| crystal | symmetry | system | functional | remark | result |
|---|---|---|---|---|---|
| bare MgO(100) | - | C atom (bonded to N and 3 C; one of 2 alike) of intact adsorbed SiH2(NHtBu)2, coverage 0.71 per nm² | PBEsol ΔSCF on r²SCAN+rVV10 geometries | not checked against measurements | core-level C 1s binding-energy shift (relative to C bonded to N and 3 C in gaseous SiH2(NHtBu)2) -0.85 eV |
| amorphous MgAl2O4 network | - | one triplet O2 molecule, at one cell's bottleneck, in a ring of 3 Al, 2 Mg and 5 O atoms, centred 1.61 Å from the nearest atom of the undisturbed glass, closest contact O to O 2.21 Å, at the transition state | r²SCAN+rVV10 | a learned potential made the glass; bonds of the glass change; the search can miss sites where the gas takes an electron or reacts; for the intact gas, which may also react with the glass; the gas is partly an ion, which semilocal DFT favours; a lower path may be missing | Bader charge of the molecule -0.39 e; share of the free molecule's spin that stays on it 0.83; bond length in the molecule 1.258 Å; largest displacement of an atom of the glass 0.83 Å; strain energy of the glass 1.54 eV |
| the aqueous cleavage of the Si-Si bond of SiF3-Si(GeH3)3 (a cluster model of SiGe) by water | - | 3 further explicit waters, in pure water, associative path | r²SCAN-D4/SMD//B3LYP-D4 | this method missed its lab check; in ωB97M-V/SMD it lies below a neighboring minimum, so is no barrier from that side | Gibbs energy of the third transition state relative to the separated reactants (2 H transfers, 25 °C) 50.6 kJ/mol |
| Ru | P63/mmc | randomly distributed substitutional Ar on Ru sites, 6.2 for every 100 atomic sites of the perfect crystal | r²SCAN on PBEsol geometries | - | rough share of the projected density of states at the Fermi level (on Ru) 98 %; rough share of the projected density of states at the Fermi level (on Ar) 2 % |